Computed values

1. VRu₂Zn (space group P4/mmm, No. 123): r2SCAN+SOC near-Fermi-level density of states (DOS, window half-width ≈ 0.2 eV) 0.647 states/eV per atom, mean magnitude of the group velocity on the Fermi surface 3.608 10⁵ m/s
2. La₃P₂S (space group Immm, No. 71): AM05 near-Fermi-level density of states (DOS, window half-width ≈ 0.2 eV) 0.290 states/eV per atom
3. HfTa₂VC₃ (space group R3m, No. 160): DFT-HSE06 near-Fermi-level density of states (DOS, window half-width ≈ 0.2 eV) 0.536 states/eV per atom
4. delafossite PdCoO2 (space group R-3m), +1.5% uniaxial strain along [0001]: LAK near-Fermi-level density of states (DOS, window half-width ≈ 0.2 eV) 0.132 states/eV per atom
5. HfB (space group Cmcm), on the lattice of NbB: DFT (LDA) near-Fermi-level density of states (DOS, window half-width ≈ 0.2 eV) 0.600 states/eV per atom, mean magnitude of the group velocity on the Fermi surface 4.361 10⁵ m/s
6. V₄CrFe (space group P4/mmm, No. 123), -1% biaxial strain in the (001) plane: DFT-PBEsol near-Fermi-level density of states (DOS, window half-width ≈ 0.2 eV) 0.653 states/eV per atom, E_strain 3.286 meV atom⁻¹, direction-averaged in-plane stress σip (positive for tension) -4.464 GPa
7. Hf₃Te (space group Pm-3n, No. 223): DFT-HSE06 near-Fermi-level density of states (DOS, window half-width ≈ 0.2 eV) 0.870 states/eV per atom
8. CuAl5 (space group C2/m): DFT-HSE06 near-Fermi-level density of states (DOS, window half-width ≈ 0.2 eV) 0.322 states/eV per atom
9. 2H-NbS₂, +1% uniaxial strain along [11-20]: HSE06+D3(BJ) near-Fermi-level density of states (DOS, window half-width ≈ 0.2 eV) 0.716 states/eV per atom, E_strain 1.173 meV atom⁻¹, stress along the uniaxial loading direction (positive for tension) 1.850 GPa
10. Ca₂Sn₃Al (space group Cm, No. 8), on the lattice of Ca2Ga3Al: DFT-r2SCAN near-Fermi-level density of states (DOS, window half-width ≈ 0.2 eV) 0.423 states/eV per atom
11. CaZr₂Ir₂ (space group I4/mmm, No. 139): DFT (LDA) near-Fermi-level density of states (DOS, window half-width ≈ 0.2 eV) 0.695 states/eV per atom
12. Y₂AuGe (space group Amm2, No. 38): DFT (LDA) near-Fermi-level density of states (DOS, window half-width ≈ 0.2 eV) 0.523 states/eV per atom, mean magnitude of the group velocity on the Fermi surface 3.298 10⁵ m/s